Q: What does BEEF-vdW on rev-vdW-DF2 geometries give for an ordered monolayer of the alkene C4H8 (Ge-H* + R-CH=CH2 → Ge-CH2CH2R*, R = ethyl) on hydrogen-terminated germanium (100) 2×1 surface with one hydrogen atom on every dimer atom (grafting density 3.13 molecules/nm², 1 per simulation cell) (remark: this kind of calculation missed its lab check; such changes were mostly too negative)?
A: The change in work function after coating, taken as the vacuum-level step with band bending neglected is -0.67 eV.

Q: What does PBE0-D3(BJ) on r2SCAN+rVV10 geometries give for the reaction Si-O + HCl → Si-Cl + H-O of one molecule with one Si-O bond in p-OSG (SiCOH) with 2 CH3 per 3 Si (cell composition Si$_{27}$C$_{18}$O$_{45}$H$_{54}$) (a single 1.63 Å bond, picked for its low TS energy, between the attacked Si (bound to 3 O, 1 C) and the leaving O (bound to 2 Si, bond angle 144°)) (remark: not checked against measurements; the glass is a bond-switching model)?
A: The E(pre-reaction complex) − E(empty glass) − E(free molecule) is -0.32 eV.

Q: What does DD-PBE0 on HSE06 geometries give for carbon on the oxygen site ($\mathrm{C_{O}}$) in α-aluminum(III) oxide (charge 0, spin 1, about C2 symmetry, nucleus: Al with 5 O at 1.83 to 2.06 Å and 1 C at 2.09 Å, 2.09 Å from the atom with the most spin, mean of 2 alike) (remark: the isotropic part lacks core polarization)?
A: The isotropic hyperfine parameter a for ²⁷Al is 38.1 MHz and the axial hyperfine coupling constant b of ²⁷Al with A∥ = a + 2b is 6.46 MHz.

Task: estimate the transition-state theory on PBEsol with r2SCAN+rVV10's prefactor result for a lone Cu adatom on Cu(110) strained biaxially by −1.5% (remark: not checked against measurements).
Answer: surface-diffusion hop rate per path, lowest-barrier direction, 25 °C 4.4e+06 s⁻¹, surface-diffusion hop rate per path, lowest-barrier direction, 100 °C 6.3e+07 s⁻¹, surface-diffusion hop rate per path, lowest-barrier direction, 250 °C 1.3e+09 s⁻¹ and surface-diffusion hop rate per path, lowest-barrier direction, 400 °C 7.2e+09 s⁻¹

Q: What does ωB97M-V/SMD//B3LYP-D4 with no outer waters give for aqueous-phase [Fe(H$_{3}$SiO$_{4}$)(H$_{2}$O)$_{5}$]+ (octahedral, quintet, ligand bound by 1 O, protonated at O ×3; ligand, in any protonation state: silicate)?
A: The IAO net charge q(Fe) is 1.42 e, the total IAO charge on coordinated H$_{3}$SiO$_{4}$ is -0.72 e, the mean IAO fragment charge per aquo ligand is 0.06 e, the intrinsic atomic orbital (IAO) charge of the most positive hydrogen is 0.432 e and the spin population at the Fe center is 3.78.

Task: estimate the RPBE-D3//r2SCAN+rVV10 result for SiH2(NEt2)2 adsorbed on bare AlN(10-10) (not dissociated, surface concentration 0.59E14 cm-2) (remark: not checked against measurements; partly dissociated, with a bond stretched by over 18%).
Answer: adsorbate binding energy E$_{b}$ (more negative = stronger binding) -4.18 eV

Q: What does r2SCAN give for a tungsten interstitial ($\mathrm{W_{i}}$) in wurtzite gallium mononitride (P6$_{3}$mc) (μ$_{tot}$(q = +2) = 2 μB, μ$_{tot}$(q = +1) = 1 μB, q = +2 in a metastable atomic configuration) (remark: this method missed its lab check)?
A: The (2+/1+) double donor level above the valence band is 1.65 eV and the (2+/1+) double donor level below the conduction band is 0.72 eV.

Task: estimate the ωB97M-V//ωB97X-D3(BJ) result for the gas-phase protolysis Rh(EtCp)(CO)2 + HI → RhI(CO)2 + EtCpH (EtCpH: 1-ethylcyclopentadiene).
Answer: κ$_{Eck}$ at 100 °C for the highest-lying TS 1.6, κ$_{Eck}$ at 200 °C for the highest-lying TS 1.4, κ$_{Eck}$ at 300 °C for the highest-lying TS 1.3 and κ$_{Eck}$ at 400 °C for the highest-lying TS 1.2

Q: What does RPBE//rev-vdW-DF2 give for Ru(s) formation from RuO$_{4}$(g) and 4 CH$_{3}$CH$_{2}$OH(g) with 4 CH$_{3}$CHO(g) and 4 H$_{2}$O(g) as by-products (remark: this method missed its lab check, putting depositions too far uphill)?
A: The ΔE$_{elec}$ of reaction is -2.89 eV, the Gibbs free energy change at 200 °C for gaseous reactants and products each at 1 bar is -5.56 eV, the Gibbs free energy change at 300 °C for gaseous reactants and products each at 1 bar is -6.05 eV and the Gibbs free energy change at 400 °C for gaseous reactants and products each at 1 bar is -6.54 eV.

Q: What does HSE06 on r2SCAN geometries give for 4H-SiC (P63mc) with Sb on 6.25% of the Si sites (3.0×10²¹ cm⁻³) (periodic array of neutral dopants, site beside 4 C (quasi-cubic), at the undoped r2SCAN lattice, site symmetry 3m, no spin-orbit coupling) (remark: not checked against measurements; another form is close in energy, and other methods may prefer it; the Fermi level is uncertain)?
A: The penetration of the Fermi level into the conduction band is 0.540 eV.

Task: estimate the ωB97M-V//ωB97X-D3(BJ) result for the gas-phase dissociation W(CO)4(NCMe) → W(CO)4 + MeCN (NCMe: acetonitrile) (remark: not checked against measurements).
Answer: dissociation energy at 0 K 1.55 eV

Q: What does transition-state theory on ωB97M(2)//PBE0-D3(BJ) give for the gas-phase reaction SnCl3(NiPr2) → SnCl3(NHiPr) + propene (remark: not checked against measurements)?
A: The log10 of the high-pressure-limit unimolecular rate constant k∞ in s⁻¹ at 200 °C is -18.2, the log10 of the high-pressure-limit unimolecular rate constant k∞ in s⁻¹ at 300 °C is -12.7 and the log10 of the high-pressure-limit unimolecular rate constant k∞ in s⁻¹ at 400 °C is -8.8.

Q: What does PBEsol give for magnesium silver antimonide (MgAgSb) (F$\bar{4}$3m) (remark: without dispersion, so weakly bound layers or chains may lie too far apart)?
A: The lattice parameter a is 6.474 Å.

Task: estimate the ωB97M-V//ωB97X-D3(BJ) result for gaseous MoCl4(NEt2)⁺ (singlet, cation of: tetrachloro(diethylamido)molybdenum) (remark: the ion is at best metastable).
Answer: singlet-to-triplet electronic energy change 0.35 eV

Task: estimate the scalar-relativistic r2SCAN result for the isolated neutral F–Lu diatomic system (sign convention: + for a positive Lu end, state: lowest found).
Answer: μ(R = 0.2 Å) 1.22 D, μ(R = 0.25 Å) 1.20 D, μ(R = 0.3 Å) 0.44 D, μ(R = 0.35 Å) -1.42 D, μ(R = 0.4 Å) -0.20 D and μ(R = 0.45 Å) 1.11 D

Q: What does HSE06 give for one N atom replacing one O atom in amorphous Ga-Zn oxide (Ga:Zn atomic ratio 1:5) (fourfold O site in the pristine host, with Ga at 1.87 Å and Zn at 2.02, 2.03 and 2.12 Å) (remark: a learned potential made the glass; not checked against measurements, and a related check on crystals missed; one site in one model)?
A: The reaction energy for filling the oxygen vacancy with ½N$_{2}$ (charge state 0 → -1, Fermi level at the CBM, negative if favorable) is -0.28 eV and the reaction energy for filling the oxygen vacancy with ½N$_{2}$ (charge state +2 → -1, Fermi level at the CBM, negative if favorable) is -0.37 eV.